With DFT-PBEsol, we obtain for a neutral Ni vacancy in PtNiGe (P4/nmm) (24-atom cell) a density of states N(E) averaged over approximately EF ± 0.4 eV of 0.239 states/eV per atom. With DFT-HSE06, we obtain for a Hf-on-Sn substitution (Hf_Sn) in Ba2ScSnO6 (Fm-3m) (1/4 substitution) a density of states N(E) averaged over approximately EF ± 0.4 eV of 0.579 states/eV per atom. Calculations on NaBa3Ta2O9 (P-3m1) with DFT-PBEsol yield a density of states N(E) averaged over approximately EF ± 0.4 eV of 0.654 states/eV per atom. Calculations on a neutral Cl vacancy defect (v_Cl) in a sheet of AgBrCl (periodic cell with 36 atoms) with DFT-HSE06 (remark: doubtful: the run may have ended in a false, metastable or unconverged electronic or spin state) yield a density of states N(E) averaged over approximately EF ± 0.4 eV of 0.649 states/eV per atom. Calculations on a Si-on-Ge substitution (Si_Ge) in YNi2GeP (I4mm) (1/5 substitution) with DFT-r2SCAN yield a density of states N(E) averaged over approximately EF ± 0.4 eV of 0.483 states/eV per atom. With DFT-r2SCAN, we obtain for a Mo-on-Fe substitution (Mo_Fe) in FePtNi2 (I-4m2) (doped with 20% molybdenum) a density of states N(E) averaged over approximately EF ± 0.4 eV of 0.805 states/eV per atom, a near-EF spin polarization of -47.58 %, a net spin magnetization integrated over the cell of 20.16 μB and a largest local magnetic moment (spin contribution) of 3.322 μB. With DFT-PBEsol, we obtain for Ni2AgSb4 (C2/m) a density of states N(E) averaged over approximately EF ± 0.4 eV of 0.393 states/eV per atom. Calculations on a neutral Si-on-Mg antisite in MgNiSi (I4/mmm) (30-atom cell) with BEEF-vdW yield a density of states N(E) averaged over approximately EF ± 0.4 eV of 0.455 states/eV per atom. Calculations on a neutral Au antisite on the In site (Au_In) in AuCu4In (F-43m) (periodic cell with 24 atoms) with DFT-PBEsol yield a density of states N(E) averaged over approximately EF ± 0.4 eV of 0.338 states/eV per atom. Calculations on Ba2Pt2InPbGe4 (P4mm) with DFT-r2SCAN yield a density of states N(E) averaged over approximately EF ± 0.4 eV of 0.349 states/eV per atom. Calculations on a S-on-Se substitution (S_Se) in Sc4As3Se (Cmmm) (1/4 substitution) with DFT-PBEsol yield a density of states N(E) averaged over approximately EF ± 0.4 eV of 0.261 states/eV per atom. Calculations on CaPd12Sn3 (P4/mmm) with optB88-vdW yield a density of states N(E) averaged over approximately EF ± 0.4 eV of 0.520 states/eV per atom. Calculations on a neutral Ag antisite on the Cu site (Ag_Cu) in TiAgCu4 (F-43m) (periodic cell with 24 atoms) with r2SCAN+SOC yield a density of states N(E) averaged over approximately EF ± 0.4 eV of 0.573 states/eV per atom. With DFT (LDA), we obtain for a neutral La vacancy defect (v_La) (next to 2 As and 4 Se) in La8As3Se5 (R-3m) (periodic cell with 32 atoms) a density of states N(E) averaged over approximately EF ± 0.4 eV of 0.362 states/eV per atom. With DFT (LDA), we obtain for the neutral Zr self-interstitial (Zr_i) in HfZrTaS6 (P312) (periodic cell with 27 atoms) a density of states N(E) averaged over approximately EF ± 0.4 eV of 0.415 states/eV per atom. With DFT-PBEsol, we obtain for a Zn-on-Ga substitution (Zn_Ga) in Ru2GaB (P21/m) (1/8 substitution) a density of states N(E) averaged over approximately EF ± 0.4 eV of 0.421 states/eV per atom. With DFT (LDA), we obtain for Sb substituting for Fe in Fe2Al3Si (Fd-3m) (1 in 8) (remark: doubtful: the average over energy may be far from the value at the Fermi level itself, and can even change the other way) a density of states N(E) averaged over approximately EF ± 0.4 eV of 0.472 states/eV per atom. With vdW-DF2, we obtain for CaZrCu2 (P4/mmm) a density of states N(E) averaged over approximately EF ± 0.4 eV of 0.828 states/eV per atom. With AM05, we obtain for an Ag-on-Mo substitution (Ag_Mo) in TiV2Mo (F-43m) (doped with 25% silver) a density of states N(E) averaged over approximately EF ± 0.4 eV of 1.323 states/eV per atom. Calculations on an Al-on-Sn substitution (Al_Sn) (site 2 of 2) in ordered Sn0.25Si0.75 (P3m1) (1/8 substitution) with BLYP yield a density of states N(E) averaged over approximately EF ± 0.4 eV of 0.099 states/eV per atom. With DFT-r2SCAN, we obtain for a neutral Ti antisite on the Co site (Ti_Co) (site 4 of 4) in TiTa2NbCo8 (Pmm2) (periodic cell with 24 atoms) (remark: doubtful) a density of states N(E) averaged over approximately EF ± 0.4 eV of 1.098 states/eV per atom, a near-EF spin polarization of -3.58 %, a net spin magnetization integrated over the cell of 20.11 μB and a largest local magnetic moment (spin contribution) of 1.576 μB. Calculations on CrPt12Pd3 (P4/mmm) with PBEsol+SOC yield a density of states N(E) averaged over approximately EF ± 0.4 eV of 1.345 states/eV per atom, a largest local magnetic moment (spin contribution) of 2.469 μB and a maximum absolute local orbital moment of 0.204 μB. Calculations on SrZn5 (P6/mmm) with HISS yield a density of states N(E) averaged over approximately EF ± 0.4 eV of 0.315 states/eV per atom. Calculations on a neutral Zn antisite on the Mg site (Zn_Mg) (next to 8 Au and 4 Zn) in Mg2PdAu4Zn (P4/mmm) (periodic cell with 32 atoms) with r2SCAN+SOC yield a density of states N(E) averaged over approximately EF ± 0.4 eV of 0.293 states/eV per atom.